DFT results

compound & space group & system & theory & remark & result \\
\hline
bixbyite In2O3 & Ia-3 & Be on In's site, on the In site with 6 O neighbours at a mean 2.19 Å, net spin 1 μB at charge 0 and 0 μB at charge -1 & DD-r2SCAN & the same atoms are lower as another defect; the host also self-traps holes; such barriers missed their lab check, and real ones can be far lower & Marcus hole-capture barrier, q = -1 0.07 eV \\
beta-Si3N4 & P63/m & Os on Si's site, net spin 2 μB at charge -4 and 1 μB at charge -5, in a metastable form at charge -4 & DD-r2SCAN & one charge is never the lowest (negative U); an unsure charge correction; such barriers missed their lab check, and real ones can be far lower & electron capture barrier from Marcus theory (initial charge state -4) 0.65 eV \\
monoclinic HfO$_{2}$ & - & O vacancy, O site with Hf coordination number 3 and average bond distance 2.08 Å, supercell moment 0 μB for charge +2, 1 μB for charge +1 & DD-r2SCAN & such barriers missed their lab check, and real ones can be far lower & electron capture barrier from Marcus theory (initial charge state +2) 0.29 eV \\
4H-SiC & P63mc & vacancy of C, on the quasi-cubic site of C, net spin 0 μB at charge 0 and 1 μB at charge -1 & r²SCAN & a lower electronic state was found; one charge is never the lowest (negative U); the carrier changes its orbital on the way; such barriers missed their lab check, and real ones can be far lower & electron capture barrier from Marcus theory (initial charge state 0) 0.03 eV; Marcus hole-capture barrier, q = -1 1.11 eV \\
Si & - & vacancy–Sb complex (V$_{\mathrm{Si}}$–Sb$_{\mathrm{Si}}$), M$_{tot}$ = 1 μ_B at q = 0, M$_{tot}$ = 0 μ_B at q = -1, metastable state at q = 0 & HISS & the spin is unsure; may be a broken-symmetry spin state; it has rearranged away from the named sites; a lower electronic state was found; other motions may carry the capture; the carrier moves to other atoms on the way, and a lower barrier may exist; one vibration describes it poorly; the carrier changes its orbital on the way; such barriers missed their lab check, and real ones can be far lower & Marcus hole-capture barrier, q = -1 0.22 eV \\
sapphire (Al$_{2}$O$_{3}$) & - & Cr on the Al site, total spin moment of 3 μB in the 0 charge state and 4 μB in the -1 charge state & DD-r2SCAN & such barriers missed their lab check, and real ones can be far lower & electron capture barrier from Marcus theory (initial charge state 0) 0.36 eV \\
Ge & - & vacancy–Bi complex (V$_{\mathrm{Ge}}$–Bi$_{\mathrm{Ge}}$), total spin moment of 2 μB in the -1 charge state and 1 μB in the -2 charge state & HSE06 & the spin is unsure; depends on the cell's size; such barriers missed their lab check, and real ones can be far lower & electron capture barrier from Marcus theory (initial charge state -1) 0.62 eV; Marcus hole-capture barrier, q = -2 0.49 eV \\
β-Ga$_{2}$O$_{3}$ & - & Pt on the Ga site, Ga site with O coordination number 6 and average bond distance 2.00 Å, supercell moment 0 μB for charge +1, 1 μB for charge 0 & HSE06 & the host also self-traps holes; from an extrapolated curve; such barriers missed their lab check, and real ones can be far lower & Marcus hole-capture barrier, q = 0 0.66 eV \\